Within SevenNet-0 (machine-learned potential), CdMg3S2Te2 (space group R3m) is found to have a shear modulus (Hill average) of 14.46 GPa, a Young's modulus (Hill average) of 38.73 GPa, an elastic constant C11 of 65.78 GPa, an elastic constant C12 of 31.76 GPa, an elastic constant C13 of 26.04 GPa and an elastic constant C33 of 62.37 GPa. S4Se2Sn2Zr (space group C2/m) was studied in PET-MAD-S 1.6+D3(BJ) (machine-learned potential), where its shear modulus (Hill average) equals 19.54 GPa, its Young's modulus (Hill average) equals 49.65 GPa and its Poisson's ratio (Hill average) equals 0.271. CdSnCl6 (space group R-3) was studied in PET-OMat-S (machine-learned potential), where its shear modulus (Hill average) equals 11.39 GPa, its Young's modulus (Hill average) equals 28.46 GPa, its elastic constant C11 equals 28.57 GPa, its elastic constant C12 equals 7.55 GPa, its elastic constant C13 equals 15.28 GPa and its elastic constant C33 equals 46.70 GPa. Within MACE-MPA-0 (machine-learned potential), LaNaNb2O6 (space group P4/mmm) is found to have a shear modulus (Hill average) of 55.64 GPa, a Young's modulus (Hill average) of 151.8 GPa, an elastic constant C11 of 342.0 GPa, an elastic constant C12 of 94.46 GPa, an elastic constant C13 of 113.8 GPa and an elastic constant C33 of 348.4 GPa.